Q: What does DFT-r2SCAN give for Ta5W [P4/mmm]?
A: The volume per atom is 17.6 A^3/atom.

Q: What does MACE-MPA-0 (machine-learned potential) give for CdMg2S2O [Cm]?
A: The volume per atom is 20.0 A^3/atom.

Q: What does OFR2 give for CaAu2Sn2 [I4/mmm]?
A: The volume per atom is 24.1 A^3/atom.

Task: estimate the SOGGA11 result for Ga3Al2As4Sb [Imm2].
Answer: volume per atom 24.0 A^3/atom

Task: estimate the DFT-PBEsol result for ScBiS2 [C2/c] (-1.6% uniaxial strain along [010]).
Answer: volume per atom 23.7 A^3/atom

Q: What does DFT-PBEsol give for PdCu2Al3 [P4/mmm]?
A: The volume per atom is 13.3 A^3/atom.

Task: estimate the BLYP result for Nb2CN [Cmc21].
Answer: volume per atom 11.9 A^3/atom

Task: estimate the BEEF-vdW result for BaAu2HfSe3S [P1].
Answer: volume per atom 30.2 A^3/atom